{"formula": "MgPTe3", "sg": "R-3, No. 148", "xc": "r²SCAN+rVV10", "electric field gradient Vzz at Mg [×10²¹ V/m²]": -0.156, "asymmetry parameter of the electric field gradient at Mg": 0.00, "size of the Mg NMR quadrupolar coupling CQ [MHz]": 0.750, "highest nuclear quadrupole resonance frequency of magnesium [MHz]": 0.225, "electric field gradient Vzz at P [×10²¹ V/m²]": 1.46, "asymmetry parameter of the electric field gradient at P": 0.00}
{"formula": "K2Zn2Be2Si3O11", "sg": "Imma", "xc": "DFT-r2SCAN", "VB1–VB2 splitting [eV]": 0.00}
{"formula": "Mg3CrN4", "sg": "Pmn21", "xc": "DFT-HSE06", "theoretical Eg^dir [eV]": 3.06, "theoretical band gap with SOC [eV]": 2.91}
{"formula": "ZrRh2Zn", "sg": "Fm-3m", "xc": "DFT-r2SCAN", "cell volume per atom [Å^3/atom]": 15.3}
{"formula": "TcAg3I2F6", "sg": "P-1, No. 2", "xc": "DFT-HSE06", "theoretical energy gap [eV]": 0.00}
{"formula": "Mg3MoH6", "sg": "R-3", "xc": "r²SCAN shifted to the HSE06 gap", "refractive index at 589 nm (E ⊥ c)": 3.12, "real part of the refractive index for E ∥ c at 589 nm": 4.59}
{"formula": "Ag5YLa4", "sg": "P4/mmm, No. 123", "xc": "DFT-r2SCAN", "reflectivity (450 nm) [%]": 45, "reflectivity (550 nm) [%]": 46, "reflectivity (633 nm) [%]": 52, "reflectivity (650 nm) [%]": 53}
{"formula": "MnLiCs2S4", "sg": "Fddd, No. 70", "xc": "DFT-HSE06", "theoretical Eg^dir [eV]": 1.91}